{"formula": "Cu5Au2Pd", "sg": "P4/mmm, tetragonal", "xc": "DFT (PBE)", "density of states within about 0.4 eV of the Fermi level [states/eV per atom]": 0.293}
{"formula": "1T-VTe2", "sg": "P-3m1, trigonal", "case": "freestanding sheet, 4-layer slab", "xc": "DFT-LDA", "net magnetic moment [μB per atom]": 0.20}